DFT results

| compound | space group | system | theory | volume [Å³/atom] |
|---|---|---|---|---|
| CsLiPb2Cl6 | P4/mmm | - | DFT (LDA) | 33.7 |
| Ag1 Se6 Ti3 | P3̄m1 | - | PBE+D3(BJ) | 20.1 |
| Al1 As1 In1 P1 | P3m1 | +4.5% [112̄0] uniaxial strain | DFT (PBE) | 25.4 |
| Gd1 In2 Ir4 Si4 | I4̄2m | - | PBE+U | 18.2 |
| Cr1 Mn1 Si2 | P2₁ | - | SevenNet-l3i5 (machine-learned potential) | 11.8 |
| Ba2 O9 Sr1 Ti3 | Amm2 | - | MACE-MPA-0 (machine-learned potential) | 13.1 |
| Cd2ZnS2Se | P3m1 | - | DFT (PBEsol) | 24.0 |
| As1 Ga2 N1 | P3m1 | - | PET-OMat-S (machine-learned potential) | 17.3 |